r2SCAN run on RbBiMo2O8 [Pccm] finished: electron band mass = 1.40 m_0
r2SCAN+rVV10 run on CaInI3 [Cmcm] finished: electron band mass = 0.58 m_0
r2SCAN run on AuScO2 [P63/mmc] finished: electron band mass = 0.70 m_0
r2SCAN run on Mg2ZnTeO6 [P-1] finished: electron band mass = 0.39 m_0
r2SCAN+rVV10 run on GaSbSe [P3m1] finished: electron band mass = 0.12 m_0
r2SCAN run on chalcopyrite ZnSiP2 [I-42d] finished: electron band mass = 0.36 m_0 [expt.: electron mass = 0.11 m_e (300 K, Hall effect)]
r2SCAN run on Sr2ScTaO6 [I4/m] finished: electron band mass = 0.74 m_0
r2SCAN run on KFeZnAs2 [I-4m2] finished: electron band mass = 1.24 m_0